Calculations on MnCo6As4 (P-6m2) with phonons alone in PBEsol, with the spins held in order, at 300 K yield an electronic mean free path ℓ (300 K, phonon scattering only) of 5.9 nm and a resistivity due to electron-phonon scattering at room temperature of 64.01 μΩ·cm.